First-principles data

La4Ni3O8 (I4/mmm) by BEEF-vdW => density of states within about 0.4 eV of the Fermi energy 0.280 states/eV per atom
monoclinic SrPt2As2 (P21/c) by HSEsol => density of states within about 0.4 eV of the Fermi energy 0.381 states/eV per atom